Calculated properties

trigonal ScAgP2S6 (P-31c, trigonal) by PBE+D3(BJ) → average electron effective mass 2.38 mₑ
monoclinic Tl3Al2GaSe5Te (Cm, monoclinic) by r2SCAN+D3(BJ) → average electron effective mass 0.14 mₑ
wurtzite-stannite Cu2MnGeS4 by PBE (remark: doubtful: the gap is so narrow that the bands may be inverted) → average electron effective mass 1.40 mₑ
rhombohedral PbSnSTe (R3m, rhombohedral) by SCAN (remark: doubtful: the gap is so narrow that the bands may be inverted) → average electron effective mass 0.14 mₑ
monoclinic MgHgI4 (P21/m, monoclinic) by PBEsol+D3(BJ) → average electron effective mass 0.29 mₑ
monoclinic Ga3Te2Se (C2/m, monoclinic) by PBE+D3(BJ) → average electron effective mass 0.21 mₑ
V2MoO8 (P2) by LDA → average electron effective mass 0.72 mₑ
cubic SrCaOsH6 (F-43m, cubic) by PW91 → average electron effective mass 0.74 mₑ
trigonal TiSiC2 (P3m1, trigonal) by MS2 → average electron effective mass 0.29 mₑ
trigonal Al6Sb5As (P31m, trigonal) by PBEsol → average electron effective mass 0.13 mₑ
ScLa2FeO6 (R-3) by r2SCAN+rVV10 (remark: not the ground state; doubtful) → average electron effective mass 2.11 mₑ
GaAlSbAs (I212121) by LDA → average electron effective mass 0.13 mₑ
orthorhombic CuInHfO4 (Imma, orthorhombic) by rSCAN → average electron effective mass 0.53 mₑ
monoclinic Hf2ZrTi2S10 (C2, monoclinic) by PBE+D3(BJ) (remark: doubtful: the gap is so narrow that the bands may be inverted) → average electron effective mass 0.57 mₑ
hexagonal molybdenum ditelluride, 2D form, 2 ML by vdW-DF-cx (remark: doubtful) → average electron effective mass 0.57 mₑ
perovskite KMgF3 (Pm-3m) by PBEsol → average electron effective mass 0.51 mₑ
monoclinic PbSb2O3S3 (Cm, monoclinic) by r²SCAN (remark: doubtful: the result may have an error that comes from the set-up or the analysis) → average electron effective mass 0.80 mₑ
monoclinic Sn2ZnO3 (P21/m, monoclinic) by optB86b-vdW+U → average electron effective mass 0.32 mₑ
tetragonal barium aluminum niobate (Ba2AlNbO6) (P4/mmm, tetragonal) by PBEsol (remark: doubtful) → average electron effective mass 0.41 mₑ
rhombohedral MgZnSn2O6 (R3, rhombohedral) by PBEsol → average electron effective mass 0.24 mₑ
tetragonal Al2Cl5F (I4/mmm, tetragonal) by r²SCAN → average electron effective mass 0.29 mₑ
tetragonal sodium tetraselenophosphate (Na3PSe4) (P-421c, tetragonal) by PBE → average electron effective mass 0.55 mₑ
rhombohedral Au6AsPS6 (R3, rhombohedral) by PBEsol → average electron effective mass 0.35 mₑ
CdAl2S4 (C2) by PBEsol → average electron effective mass 0.27 mₑ